| formula | symmetry | system | theory | remark | energy of substitution [eV] |
|---|---|---|---|---|---|
| KCN6O2 | P-1 | B incorporated on the C sublattice, 1 out of 4 | PBEsol | - | 0.22 |
| Bi2O2ClBr | P4mm | Cd incorporated on the Bi sublattice (site 2 of 2), 1 out of 8 | LDA | - | 2.14 |
| CrMnFeGa | F-43m | Cu substituting for Mn, 1 in 8 | r2SCAN | doubtful: it includes the strain energy of another functional's geometry | 0.39 |
| Hf2Be17 | R-3m | Ti incorporated on the Hf sublattice, 1 out of 4 | r2SCAN | - | 0.39 |
| BeLiSb | Cmc21 | Mg incorporated on the Li sublattice, 1 out of 8 | r2SCAN | - | 1.82 |
| TiSn3S8 | P-3m1 | Se substituting for S (site 3 of 4), 1 in 24 | LDA | doubtful: it includes the strain energy of another functional's geometry | 0.37 |
| CrMo2VN4 | P-6m2 | Ti incorporated on the Mo sublattice, 1 out of 8 | r2SCAN | - | -2.39 |
| rhombohedral Al4C3 | - | Mn incorporated on the Al sublattice (site 2 of 2), 1 out of 16 | PBEsol | - | 1.84 |
| Al5W | P6322 | Re incorporated on the Al sublattice (site 3 of 3), 1 out of 30 | PBEsol | - | 0.74 |
| Al2AuZr | P4/mmm | Hg incorporated on the Al sublattice, 1 out of 16 | r2SCAN+SOC | doubtful | 0.89 |
| θ-TaN | P-6m2 | Ga substituting for Ta, 1 in 18 | SG4 | doubtful: it includes the strain energy of another functional's geometry | 4.17 |
| AlZr3N2 | P63/mmc | Nb incorporated on the Zr sublattice (6-fold site), 1 out of 24 | HSE06 | - | 1.65 |